Simulation summary

[HSE06] Sc2S3 (scandium(III) sulfide) [Fddd]: magnetic moment = 0.00 μB per atom
[r²SCAN] NaMgCd3P3 [Cm]: magnetic moment = 0.00 μB per atom
[r²SCAN] PaRu2P2 [P-3m1]: magnetic moment = 0.00 μB per atom
[r²SCAN] Na2MgGeO4 [Pc]: magnetic moment = 0.00 μB per atom
[r²SCAN] LiMoO3 [Im-3]: magnetic moment = 0.00 μB per atom
[r²SCAN] ZrTc [Pm-3m]: magnetic moment = 0.00 μB per atom
[HSE06] NaAcPo2 [P-3m1]: magnetic moment = 0.00 μB per atom
[r²SCAN+rVV10] BaPdS2 [Cmcm]: magnetic moment = 0.00 μB per atom
[r²SCAN] SrNb2V2O11 [Cm]: magnetic moment = 0.00 μB per atom
[r²SCAN] V2Re2OsSi [P-3m1]: magnetic moment = 0.00 μB per atom
[r²SCAN] LuY2BeB5 [Amm2]: magnetic moment = 0.00 μB per atom
[r²SCAN+rVV10] AuCrS2 [R-3m]: magnetic moment = 0.00 μB per atom
[r²SCAN+rVV10] RbHgSeBr [C2221]: magnetic moment = 0.00 μB per atom
[r²SCAN] Be2PtSe3 [P-3m1] (remark: the magnetic order is undecided): magnetic moment = 0.06 μB per atom
[HSE06] rock-salt LaP [Fm-3m]: magnetic moment = 0.00 μB per atom
[r²SCAN] Na3Sc(BO3)2 [P312]: magnetic moment = 0.00 μB per atom